In2Si2O7 (Fd-3m), Au substituting for Si, 1 in 8; MVS; M_tot per cell: 1.004 μB; largest on-site spin moment: 0.436 μB
Zn2Ga (I4/mmm), In substituting for Ga, 1 in 9; WC (remark: doubtful: it includes the strain energy of another functional's geometry); ΔE_sub: 0.54 eV
In3Al2AsSb4 (I-4m2); r2SCAN+D3(BJ)-ATM; mean atomic volume: 30.9 Å³/atom
SnGe5SeTe5 (P1), point defect Ga_Sn, substitution level 1/4; HSE (remark: doubtful: it includes the strain energy of another functional's geometry); ΔE_sub: 0.37 eV
MgTiZn6 (P4/mmm), Ca substituting for Mg, 1 in 4; vdW-DF2; near-Fermi-level density of states (DOS, window half-width ≈ 0.4 eV): 0.599 states/eV per atom
Be2Zn2Te3Se (Pm); GGA-PBEsol; longitudinal sound speed in the polycrystalline material: 4.314 km s⁻¹; shear sound speed (polycrystalline): 2.429 km s⁻¹; θ_D^el: 280.8 K
TaMo4N5 (Amm2), neutral N vacancy (site 2 of 5), 50-atom cell; r²SCAN; near-Fermi-level density of states (DOS, window half-width ≈ 0.4 eV): 0.459 states/eV per atom
Co3Pt2NiSi3 (P3m1), (11-20) facet, 3.8 Å thick; PBEsol+DMFT; computed bandgap energy: 0.00 eV
HfNb2MoO6 (R3); SCAN+rVV10; near-Fermi-level density of states (DOS, window half-width ≈ 0.4 eV): 0.551 states/eV per atom
AgAu5In2 (C2); MACE-MPA-0 (machine-learned potential); mean atomic volume: 19.0 Å³/atom
Pt3Au2, (0001)-oriented slab, parent-cubic {111} orientation, thickness of about 12 Å, with replacement of the outermost platinum by copper; PBEsol+SOC; near-Fermi-level density of states (DOS, window half-width ≈ 0.2 eV): 0.390 states/eV per atom
Y6RhZn (C2/m), point defect Ga_Zn, substitution level 1/4; GGA-PBEsol; near-Fermi-level density of states (DOS, window half-width ≈ 0.4 eV): 1.242 states/eV per atom
GaAl2B2P3N2 (Imm2); GGA-PBEsol; computed bandgap energy: 0.00 eV
V2Co (I4/mcm); r²SCAN; near-Fermi-level density of states (DOS, window half-width ≈ 0.4 eV): 1.094 states/eV per atom
ZrP2O7 (Pnnm), (001) surface, 8.2 Å film; SevenNet-0 (machine-learned potential); γ_surf: 1.18 J m-2
Zr4TaN4 (I4/m), (001) facet, 6.9 Å thick; PET-MAD-S 1.6 (machine-learned potential); γ_surf: 1.76 J m-2
CdSnWO6 (P42nm), (100) facet, 7.3 Å thick; r2SCAN+rVV10; computed bandgap energy: 2.51 eV
Fe7Ni (R-3m), neutral point defect V_Fe (site 3 of 4), supercell of 32 atoms, under iron-rich conditions; r²SCAN; formation energy: 2.07 eV
K2ZrF6 (C2/c); r²SCAN; computed largest gap near E_F: 6.415 eV; computed electronic gap between occupied and empty levels: 6.415 eV
Ac2SiBr2 (P-3m1), ultrathin sheet, 3-layer stack; HSE06+D3(BJ); ionization energy: 4.92 eV
VIrCuGa (F-43m); HSE (remark: doubtful); computed smallest direct gap: 1.209 eV
ordered In0.375Ga0.625P (Amm2), point defect Sn_P (site 1 of 5), substitution level 1/16; HSE (remark: doubtful); ΔE_sub: 2.16 eV
ZrTiSn2S4Se4 (P-1); r2SCAN+D3(BJ); formation energy per atom: -0.98 eV per atom
BaSr2FeO5 (Immm), (010) facet, 8.8 Å thick; HSE (remark: doubtful); work function Φ: 3.52 eV